Calculated properties

- Ir(MeCp)(cod) adsorbed on Ir(100), cod: 1,5-cyclooctadiene: detailed balance with unit sticking on rev-vdW-DF2 (remark: this method missed its lab check on binding energies) common logarithm of the desorption rate coefficient k_des in s⁻¹ at 200 °C 0.1, common logarithm of the desorption rate coefficient k_des in s⁻¹ at 300 °C 3.2, common logarithm of the desorption rate coefficient k_des in s⁻¹ at 400 °C 5.3
- clean (110) face of InAs, neutral Cd atom on In's site, 1.57 nm² slab cell: HSE06-D3(BJ)//r2SCAN+rVV10 (remark: r2SCAN+rVV10 missed its lab check; its electronic state is in doubt) E_seg(6→surface), negative = favourable -0.39 eV, ΔE_seg(L6→L2), negative for favourable segregation 0.01 eV, energy change on moving the atom from the sixth layer to the third layer -0.02 eV, E(layer 4) − E(layer 6) -0.01 eV
- zinc-blende GaP (F-43m), Si on Ga's site next to a vacancy of P, charge +1, spin 1/2, about Cs symmetry, nucleus: Ga with 3 P at 2.38 to 2.44 Å, 3.65 Å from the atom with the most spin, mean of 2 alike: DD-PBE0 on HSE06 geometries (remark: this charge is never the stable one) spin density integrated over the atom's Voronoi cell 0.085 electrons
- gaseous Cu(OH)(iPr-amd)⁻, singlet, rearranged, anion of: (N,N'-diisopropylacetamidinato)(hydroxo)copper: ωB97X-D3(BJ) ZPE 6.979 eV
- bare ZnO(10-10) in the wurtzite structure, ordered monolayer of the alcohol C18H38O (R-OH → RO* + H*, R = octadecyl, H* on a surface anion), packing density 3.98 molecules/nm², 2 per supercell: rev-vdW-DF2 (remark: this kind of calculation missed its lab check; protons moved, so the layer isn't quite the equation's product) monolayer height, measured from the uncoated surface's highest atom to the molecules' highest atom with H omitted 17.1 Å
- a-In-Zn-O (cation ratio In:Zn = 5:1), O atom (bonded to 4 In at 2.07 to 2.38 Å), defect-free quenched configuration #4: r2SCAN (remark: such values missed their lab check; a learned potential made the glass) ¹⁷O quadrupole coupling constant (C_Q) 2.81 MHz, electric-field-gradient (EFG) asymmetry η 0.21
- Ge–Ge bond scission by HF2⁻ in water for the germanium model cluster GeH2(GeH3)–GeH3, adduct-free direct pathway, 1 M etchant, 6 added explicit waters: r2SCAN-D4/SMD//B3LYP-D4 (remark: this method missed its lab check; rough, as its top isn't a saddle; ωB97M-V's barriers for Ge and SiGe are far above those from measured etch rates) ΔG‡ at 25 °C (maximum rise in G from the reactants or any prior minimum) 153.9 kJ/mol, log10 k (Eyring, per bond, k in s⁻¹, 25 °C, 1 M etchant) -14.2
- α-cristobalite SiO2(101) with 4.9 single silanols per nm², band of the Si-O stretch of OH bonded to Hf and Si (one mode per cell) at the reacting site after the step O-Hf(NEtMe)(OH)2* + H2O → O-Hf(OH)3* + HNEtMe (earlier: Hf(NEtMe)4 binds at O-H and loses NEtMe as HNEtMe, then H2O replaces the grafted group's NEtMe with OH, releasing HNEtMe (twice)), 1.6 nm² cell: r2SCAN+rVV10 (remark: not checked against measurements; the product may have lower forms) out-of-plane IR intensity per cell 42 km/mol
- Mo (Im-3m), (100) cleavage with Au replacing Mo atoms at the fracture plane, Γ_Au = 2.52 nm⁻² (1 per 4 primitive 2D cells), cell charge q = 0, cleaved between atomic planes spaced by 1.58 Å: r2SCAN (remark: not checked against measurements; r2SCAN probably overstates the clean faces' magnetism) ideal work of separation to form two relaxed surfaces 5.69 J/m2
- a single Co adatom on Cu(111) with Ge in a quarter of its top layer: RPBE (remark: not checked against measurements; the added element's arrangement is assumed) adatom migration barrier for hopping in the most favorable direction 0.090 eV, surface exchange barrier 0.346 eV
- cubic In2O3, Zr–Zn complex (Zr_In–Zn_In), charge +1, spin 1/2, on the In site with 6 O at a mean 2.19 Å and the In site with 6 O at a mean 2.19 Å, about C1 symmetry, nucleus: In with 6 O at 2.15 to 2.19 Å, 2.17 Å from the atom with the most spin: HSE06 (remark: the isotropic part lacks core polarization) isotropic hyperfine coupling constant a_iso for ¹¹⁵In -114 MHz, b(¹¹⁵In) (A∥ = a + 2b) -3.20 MHz
- H-passivated Si0.5Ge0.5(100)-2×1 (one H on every dimer atom) after an uptake of 2.4 HCl/nm², recoil ejection of H from the surface, PKA: H with 1 H–Ge bond to the surface, depth from topmost atom: 1.84 Å, direction: outward normal, cell: 1.22 nm², temperature: 0 K: r2SCAN molecular dynamics (remark: not checked against measurements) estimated residual outward kinetic energy of H after escape, for a recoil energy of 3.322 eV 0.09 eV, estimated residual outward kinetic energy of H after escape, for a recoil energy of 4.742 eV 1.53 eV